First-principles data

revTPSS run on NiAs-type CrSb (P63/mmc) finished: maximum on-site magnetic moment = 2.72 μB, magnetisation μ_0M = 0.00 T, unsigned degree of spin polarisation at E_F = 0.00 % [observed: ordered moment 2.7 μB (B8_1 (NiAs type), for Cr, given as 2S, below Neel point, neutron diffraction)]
r²SCAN, for the best-conducting or the mean polarisation run on Pr₃GeN (Pm-3m) (remark: above a zero of ε1 at 0.81 eV that is too damped to count) finished: lowest plasmon energy ħω_p (highest-conductivity or averaged polarization) = 7.94 eV
r2SCAN run on Cu₂Al₃ (P-3m1), spin-orbit: if heavy finished: line resistivity at 8 nm linewidth and 300 K (square cross-section, r2SCAN with any spin-orbit coupling correction) = 24.0 micro-ohm cm
r2SCAN run on Cd₃Te₂S (P3m1) finished: c-axis κ_lat at 300 K from first-principles Boltzmann transport (r²SCAN) = 3.47 W/m-K
r2SCAN run on Cu3ScSe3 (R-3), (0001) surface finished: surface formation energy = 0.31 J m-2
Boltzmann equation in r²SCAN run on CdZn₂O₃ (Imm2) finished: fraction of the phonon thermal conductivity carried by interband tunneling at 300 K (r2SCAN BTE) = 1.13 %, r2SCAN Boltzmann-transport lattice thermal conductivity anisotropy (highest/lowest direction) at 300 K = 1.50, worst-direction phonon thermal conductivity k_ph at 300 K (Boltzmann transport, r2SCAN) = 12.93 W/m-K, ⟨Γ/ω⟩ (phonon BTE, r2SCAN, 300 K) = 1.03 %, avg. lattice thermal conductivity (LTC) at 300 K with the r2SCAN meta-GGA = 15.3 W/m-K
r²SCAN+rVV10 run on Cd₃Se₂S (Cmc2₁), (110) slab finished: surface formation energy = 0.47 J m-2
Boltzmann equation in r²SCAN run on Zn₂SiO₅ (Imm2) finished: r2SCAN coherence fraction κ_C/(κ_P + κ_C) at 300 K = 3.79 %, r2SCAN Boltzmann-transport lattice thermal conductivity anisotropy (highest/lowest direction) at 300 K = 1.29, worst-direction phonon thermal conductivity k_ph at 300 K (Boltzmann transport, r2SCAN) = 5.82 W/m-K, mean fractional phonon linewidth ⟨Γ/ω⟩ at T = 300 K from r²SCAN = 2.3 %, average lattice thermal conductivity at 300 K from the Boltzmann transport equation with r2SCAN = 6.83 W/m-K
r²SCAN+U run on Mo₂Si₄O₇(PO₄)₄ (P-1) finished: bulk modulus B = 32 GPa
r2SCAN run on Li3Pd4Sb (I4/mmm), (114) surface finished: work function Φ = 4.00 eV
Boltzmann equation in r²SCAN, with Cu's mass set to 107.9 run on Cu₂GaAlO₄ (P-3m1), temperature: 300, mass of: Cu, mass: 107.9 finished: share of κ_lat due to interband phonon tunnelling at 300 K (r2SCAN, Boltzmann equation, mass substitution on one element) = 1.00 %, 4-phonon to total scattering rate ratio τ_4ph⁻¹/τ_tot⁻¹ for heat-carrying modes with one element's mass rescaled (phonon BTE, r2SCAN, 300 K) = 9.0 %, Λ_50 at 300 K (phonon BTE, r2SCAN, mass of one element changed) = 122.8 nm, lattice thermal conductivity along the a axis at 300 K from the Boltzmann transport equation in r2SCAN with the atomic mass of one element changed = 32.24 W/m-K, κ_l,b (300 K, BTE, r2SCAN, mass substitution on one element) = 32.24 W/m-K, c-axis lattice thermal conductivity at 300 K from the Boltzmann transport equation in r2SCAN with the atomic mass of one element altered = 53.06 W/m-K
r²SCAN+rVV10 run on NdMg₃ (Fm-3m) finished: G = 31 GPa, E-modulus = 74 GPa
r²SCANh run on triclinic La₂W₂O₉ (remark: without LO-TO splitting) finished: highest-frequency Γ mode without LO–TO splitting = 933 1/cm
r2SCAN run on brizziite (sodium antimonate) finished: crystal density = 4.94 g/cm³, signed distance to the hull of all other phases (positive above) = -86 meV atom⁻¹, crystal binding energy relative to isolated atoms = 4.22 eV atom⁻¹ [observed: density 4.82 g/cm³ (brizziite, specific gravity)]
r²SCAN+rVV10 run on BiSe2 (C2/m) finished: formation enthalpy = -0.35 eV atom⁻¹
HSE06 run on Li₈TiO₆ (P6₃cm), temperature: 300 finished: maximum directional lattice thermal conductivity κ_lat at T = 300 K (BTE with HSE06 force constants) = 5.97 W/m-K, mean lattice contribution to the thermal conductivity at 300 K with all elements monoisotopic (Boltzmann equation, HSE06) = 6.02 W/m-K, HSE06-BTE ratio of four-phonon to total scattering for heat-conducting modes at T = 300 K = 6.5 %, thermal-conductivity-weighted median phonon mean free path at 300 K from HSE06 BTE calculations = 25.3 nm, aa component of the lattice thermal conductivity tensor at 300 K (phonon Boltzmann equation, DFT-HSE06) = 5.97 W/m-K, BTE-calculated LTC along the b axis at 300 K using HSE06 = 5.97 W/m-K
r²SCAN+rVV10 run on Rb₁₂Au₆O (R-3), (21-31) slab finished: work function Φ = 1.96 eV
r2SCAN run on CaNb₂Tc₃ (P4/mmm) finished: V/N = 17.6 A^3/atom
MPB, on r²SCAN with the gap of HSE06 run on Bi₂O₃ (bismuth oxide) (P-42₁c) finished: shortest wavelength with anomalous dispersion in a waveguide = 727 nm
ensemble Monte Carlo (on r²SCAN's valleys corrected by HSE06) run on chalcopyrite cadmium germanium phosphide finished: electron v_avg from x = 0 to 50 nm under an applied field of 100 kV/cm = 2.09 10⁷ cm/s, electron drift velocity at 100 kV/cm = 0.59 10⁷ cm/s
r²SCAN, from the elastic constants run on GeSi₇ (P-43m) finished: longitudinal sound velocity v_l (polycrystalline average) = 8.20 km/s, v_t (polycrystal) = 4.96 km/s, elastic Debye temperature = 595 K
r²SCAN+rVV10 run on Mg4TeSe3 (P-43m) finished: crystal density = 3.45 g/cm³, crystal binding energy relative to isolated atoms = 3.56 eV atom⁻¹
HISS run on BeGeAsP (Cc) finished: calculated electronic band gap at the HISS level = 1.66 eV, calculated HISS minimum direct gap minus fundamental gap = 0.34 eV
r²SCANh run on AlTa2O6 (P21/c) finished: calculated band gap = 1.23 eV